Calculated properties

DFT-HSE06 predicts that Se-site Pt in free-standing 2H-MoSe2 single layer (remark: such sites, shapes and spins missed their lab check) has a total magnetic moment (spin only) in charge state -1 of 1 μB, a separation between the Pt atom and its closest neighbour, Mo, for q = -1 of 2.59 Å and a Bader net charge on platinum in charge state -1 of -0.54 e.

DFT-HSE06 gives near-interfacial V_O defect with one N atom added, a-SiO2 on a-InGaZnO4, model #2 (1.7 Å into the amorphous SiO2 from interface 1) (remark: one site in one model) a net spin moment of the cell at charge +2 of 1 μB, a shortest bond length of the N atom, to O, charge state +2 of 1.32 Å, an IAO partial charge on N (charge state +2) of -0.31 e and a largest atomic Hirshfeld spin population, on N, charge state +2 of 0.56 μB.

DFT-HSE06 predicts that interstitial H near the interface of SiO2 on the polar faces of 4H-SiC (model 3) (5.0 Å into the 4H-SiC from interface 1, the Si face, (0001), of 4H-SiC against SiO2, bonded to 1 C + 1 Si at charge +1, bonded to 4 Si at charge -1) (remark: one site in one model) has a net spin moment of the cell at charge +1 of 0.00 μB, a shortest bond length of the H atom, to C, charge state +1 of 1.104 Å and an IAO partial charge on H (charge state +1) of 0.24 e.

DFT-HSE06 predicts that an O vacancy near the interface of Hf0.5Zr0.5O2/SiO2 on Si(001) (0.1 Å into the amorphous SiO2 from interface 1, the upper (001) face of Si against SiO2, at a site bonded to 2 Si) (remark: one site in one model) has a net spin moment of the cell at charge 0 of 0.00 μB and a R_min(Si-Si) across the vacancy (charge 0) of 2.49 Å.

DFT-HSE06 gives substitutional SH at the Se site in a freestanding InSe monolayer (remark: such sites, shapes and spins missed their lab check) a total magnetic moment (spin only) in charge state +1 of 0.0 μB and a total magnetic moment (spin only) in charge state -1 of 0.0 μB.

DFT-HSE06 gives Sn_Zn + H near the interface of amorphous Al2O3 on amorphous InGaZn4O7 (2.3 Å into the amorphous InGaZn4O7 from interface 1) (remark: one site in one model) a net spin moment of the cell at charge +2 of 1 μB and a largest atomic Hirshfeld spin population, on Sn, charge state +2 of 0.32 μB.

DFT-HSE06 predicts that V_W point defect in a suspended 2H-WS2 monolayer (remark: such sites, shapes and spins missed their lab check) has a total magnetic moment (spin only) in charge state +1 of 1 μB, a total magnetic moment (spin only) in charge state 0 of 0.0 μB and a total magnetic moment (spin only) in charge state -1 of 1 μB.

DFT-HSE06 predicts that interstitial H near the interface of SiO2 on the polar faces of GaN (3.9 Å into the amorphous SiO2 from interface 2, the N face, (000-1), of GaN against SiO2, bonded to 1 O at charge +1, bonded to 1 Ga at charge -1) (remark: one site in one model) has a net spin moment of the cell at charge +1 of 0.00 μB, a shortest bond length of the H atom, to O, charge state +1 of 0.970 Å and an IAO partial charge on H (charge state +1) of 0.44 e.

DFT-HSE06 gives an N dangling bond (backed by two Si) with S in place of the N near the interface of SiO2 on Si3N4 (6.0 Å into the amorphous Si3N4 from interface 2) (remark: one site in one model) a net spin moment of the cell at charge 0 of 0.00 μB, a shortest bond length of the S atom, to Si, charge state 0 of 2.074 Å and an IAO partial charge on S (charge state 0) of -0.35 e.

DFT-HSE06 predicts that V_O + H near the interface of a-HfO2 on a-SiO2 (0.3 Å into the amorphous HfO2 from interface 1) (remark: one site in one model) has a net spin moment of the cell at charge +1 of 0.00 μB, a shortest bond length of the H atom, to Si, charge state +1 of 1.493 Å and an IAO partial charge on H (charge state +1) of -0.22 e.

DFT-HSE06 gives Pt-substitutional Nb in freestanding ML 1T-PtSe2 (remark: such sites, shapes and spins missed their lab check) a total magnetic moment (spin only) in charge state +1 of 0.0 μB, a separation between the Nb atom and its closest neighbour, Se, for q = +1 of 2.48 Å, a Bader net charge on niobium in charge state +1 of 1.79 e, a total magnetic moment (spin only) in charge state 0 of 1 μB, a separation between the Nb atom and its closest neighbour, Se, for q = 0 of 2.49 Å and a Bader net charge on niobium in charge state 0 of 1.67 e.

DFT-HSE06 gives S-site Pt in free-standing 2H-MoS2 single layer (remark: such sites, shapes and spins missed their lab check) a total magnetic moment (spin only) in charge state +1 of 1 μB, a separation between the Pt atom and its closest neighbour, Mo, for q = +1 of 2.58 Å, a Bader net charge on platinum in charge state +1 of -0.36 e, a total magnetic moment (spin only) in charge state 0 of 0.0 μB, a separation between the Pt atom and its closest neighbour, Mo, for q = 0 of 2.62 Å and a Bader net charge on platinum in charge state 0 of -0.39 e.

DFT-HSE06 gives an O vacancy with added S near the interface of amorphous Al2O3 on amorphous In3GaZn2O8 (0.4 Å into the amorphous Al2O3 from interface 1) (remark: one site in one model) a net spin moment of the cell at charge 0 of 0.00 μB, a shortest bond length of the S atom, to Al, charge state 0 of 2.331 Å and an IAO partial charge on S (charge state 0) of -0.42 e.

DFT-HSE06 gives N-site Al substitutional in a freestanding hexagonal BN sheet (remark: the same atoms are lower as another defect; such sites, shapes and spins missed their lab check) a total magnetic moment (spin only) in charge state -1 of 1 μB, a separation between the Al atom and its closest neighbour, B, for q = -1 of 2.09 Å and a Bader net charge on aluminum in charge state -1 of 1.12 e.

DFT-HSE06 gives an O vacancy with added 2 F near the interface of amorphous Al2O3 on amorphous InGaZnO4 (0.2 Å into the amorphous InGaZnO4 from interface 1) (remark: one site in one model) a net spin moment of the cell at charge +2 of 0.00 μB.

DFT-HSE06 predicts that Ge on Ga's site in free-standing monolayer GaTe (remark: such sites, shapes and spins missed their lab check) has a total magnetic moment (spin only) in charge state +1 of 0.0 μB, a separation between the Ge atom and its closest neighbour, Ga, for q = +1 of 2.51 Å, a Bader net charge on germanium in charge state +1 of 0.29 e, a total magnetic moment (spin only) in charge state 0 of 1 μB, a separation between the Ge atom and its closest neighbour, Ga, for q = 0 of 2.58 Å and a Bader net charge on germanium in charge state 0 of 0.29 e.

DFT-HSE06 predicts that an O vacancy with added H near the interface of orthorhombic Hf0.5Zr0.5O2(100) on amorphous SiO2 (0.7 Å into the orthorhombic Hf0.5Zr0.5O2 from interface 1) (remark: one site in one model; the passivant doesn't stay bonded at the defect; its depth differs with its charge) has a net spin moment of the cell at charge +2 of 1 μB, a shortest bond length of the H atom, to O, charge state +2 of 0.968 Å, an IAO partial charge on H (charge state +2) of 0.42 e and a largest atomic Hirshfeld spin population, on Zr, charge state +2 of 0.38 μB.

DFT-HSE06 predicts that interstitial H near the interfaces of the Si(001)/SiO2/ZrO2 stack (6.5 Å into the Si from interface 1, the upper (001) face of Si against SiO2, bonded to 2 Si at charge +1, bonded to 1 Si at charge -1) (remark: one site in one model) has a net spin moment of the cell at charge -1 of 0.00 μB, a shortest bond length of the H atom, to Si, charge state -1 of 1.723 Å and an IAO partial charge on H (charge state -1) of -0.25 e.

DFT-HSE06 gives missing O atom near the interface of amorphous HfO2 with amorphous In3GaZn2O8 (2.0 Å into the amorphous HfO2 from interface 1, at a site bonded to 2 Hf + 1 Zn) (remark: one site in one model) a net spin moment of the cell at charge 0 of 0.00 μB and a smallest Zn-Hf spacing across the vacancy for defect charge 0 of 3.68 Å.

DFT-HSE06 gives nitrogen vacancy near the Al2O3/GaN(0001) interface (3.5 Å into the GaN from interface 2, the N face, (000-1), of GaN against Al2O3, at a site bonded to 4 Ga) (remark: one site in one model) a net spin moment of the cell at charge +1 of 0.00 μB and a R_min(Ga-Ga) across the vacancy (charge +1) of 3.08 Å.

DFT-HSE06 predicts that Ga_In + H near the interface of amorphous HfO2 on amorphous In2O3 (3.1 Å into the amorphous In2O3 from interface 1) (remark: one site in one model) has a net spin moment of the cell at charge +3 of 0.00 μB.

r2SCAN+rVV10 gives one H atom on free-standing monolayer h-BN with a divacancy (at the transition state for passing through) a total magnetization of 1 μB.

DFT-HSE06 gives an As dangling bond (back-bonded to two Ga and one In) with added H near the Al2O3/In0.5Ga0.5As(110) interface (1.0 Å into the In0.5Ga0.5As from interface 2, the lower (110) face of In0.5Ga0.5As against Al2O3) (remark: one site in one model) a net spin moment of the cell at charge 0 of 0.00 μB.

DFT-HSE06 gives interstitial O near the interface of amorphous HfO2 on amorphous InGaZn4O7 (0.5 Å into the amorphous InGaZn4O7 from interface 1, bonded to 1 Ga + 1 Hf + 1 O at charge 0, bonded to 1 Ga + 1 Hf + 2 Zn at charge -2) (remark: one site in one model) a net spin moment of the cell at charge -2 of 0.00 μB, a shortest bond length of the O atom, to Ga, charge state -2 of 1.905 Å and an IAO partial charge on O (charge state -2) of -1.03 e.

DFT-r2SCAN predicts that an extra molybdenum atom in amorphous SiOₓ where x = 1.5 (charge +1, mean over cells) (remark: the glass is a bond-switching model; an electronic state is unsure; a saddle is unconfirmed) has a total magnetic moment at the transition state of migration of 4 μB, a nearest-neighbor distance of Mo at the transition state of migration of 2.32 Å and a distortion energy of the amorphous matrix at the saddle point for migration of 0.76 eV.

DFT-HSE06 gives H_i near the SiO2/Si0.75Ge0.25(001) interface, Si0.75Ge0.25 strained to Si (0.4 Å into the amorphous SiO2 from interface 1, bonded to 1 Si at charge +1, bonded to 1 Si at charge -1) (remark: one site in one model) a net spin moment of the cell at charge +1 of 0.00 μB, a shortest bond length of the H atom, to Si, charge state +1 of 1.465 Å and an IAO partial charge on H (charge state +1) of -0.10 e.

DFT-HSE06 gives H interstitial near the amorphous HfO2/amorphous InGaZnO4 interface (5.4 Å into the amorphous InGaZnO4 from interface 2, bonded to 1 O at charge +1, bonded to 1 O at charge -1) (remark: one site in one model; the H stays a proton, with its electrons on the stack's own atoms) a net spin moment of the cell at charge 0 of 1 μB, a shortest bond length of the H atom, to O, charge state 0 of 0.978 Å, an IAO partial charge on H (charge state 0) of 0.33 e and a largest atomic Hirshfeld spin population, on In, charge state 0 of 0.37 μB.

DFT-HSE06 gives Mo-site Y in free-standing 2H-MoTe2 single layer (remark: may be a broken-symmetry spin state; such sites, shapes and spins missed their lab check) a total magnetic moment (spin only) in charge state -2 of 1 μB.

DFT-HSE06 gives a Si vacancy with added 3 H near the interface of SiO2 on Si(001) (model 3) (3.4 Å into the Si from interface 1) (remark: one site in one model) a net spin moment of the cell at charge 0 of 1 μB and a largest atomic Hirshfeld spin population, on Si, charge state 0 of 0.50 μB.

DFT-HSE06 gives an O vacancy near the interface of GeO2 on Ge(001) (2.5 Å into the amorphous GeO2 from interface 2, at a site bonded to 2 Ge) (remark: one site in one model) a net spin moment of the cell at charge +2 of 0.00 μB and a R_min(Ge-Ge) across the vacancy (charge +2) of 4.77 Å.

DFT-HSE06 gives Si-site In in free-standing MoSi2N4 single layer (remark: such sites, shapes and spins missed their lab check) a total magnetic moment (spin only) in charge state -2 of 1 μB, a separation between the In atom and its closest neighbour, N, for q = -2 of 2.12 Å and a Bader net charge on indium in charge state -2 of 1.16 e.

DFT-HSE06 gives an O vacancy with one extra H atom near the interface between (001)-oriented bixbyite In2O3 and an amorphous Al2O3 overlayer (7.3 Å into the bixbyite In2O3 from interface 1) (remark: one site in one model; the passivant doesn't stay bonded at the defect; its depth differs with its charge) a net spin moment of the cell at charge +3 of 0.00 μB, a shortest bond length of the H atom, to O, charge state +3 of 1.002 Å and an IAO partial charge on H (charge state +3) of 0.37 e.